Computed values

Calculations on langasite-type Ba3Ga3NbSi2O14 with DFT-HSE06 yield a calculated band gap of 5.20 eV.
Calculations on Ba7SrNb4V4O24 (I-42m) with DFT-HSE06 yield a largest atomic moment of 1.50 μB, a magnetisation of 0.00 T and a lead of parallel spins over the best other order of -17 meV per magnetic atom.
With r2SCAN+rVV10, we obtain for tetragonal HgTl2 (I4/mmm) an elongation of the equilibrium shape of 1, a flatness of the equilibrium shape of 1.009, a mean surface energy of the equilibrium shape of 0.48 J/m², a formation energy of a 5 nm particle of 0.101 eV per atom and a sphericity of the equilibrium shape of 0.97.
With DFT-r2SCAN, we obtain for rhombohedral Ti15SbS32 (R-3m) a calculated band gap of 0.00 eV.
Calculations on monoclinic ScSbO4 (P2/c) with DFT-r2SCAN yield a volume of 11.7 Å³/atom.
With r2SCANh, we obtain for monoclinic Cu24NbP7Se16S16 (Cm) a net magnetic moment of 0.00 μB/atom.
With DFT-r2SCAN, we obtain for the (010) surface of orthorhombic Ti3CN2 (Immm) a surface energy of 1.60 J/m2.
Calculations on the (111) surface of rock-salt InSe (Fm-3m) with DFT-r2SCAN yield an adsorption energy of whole H2O in r2SCAN of -0.40 eV.
Calculations on the (10-13) surface of hexagonal ScNbN2 (P6_3/mmc) with DFT-r2SCAN yield a work function of 2.94 eV.
Calculations on rhombohedral In2S (R-3m) with r2SCAN+rVV10 yield a formation energy of -0.39 eV/atom.
Calculations on Sr8HfZr7O24 (P-1) with r2SCAN0 yield a calculated band gap of 6.55 eV.
With DFT-r2SCAN, we obtain for the (10-17) surface of rhombohedral LaLuO2 (R-3m) a surface energy of 1.13 J/m2.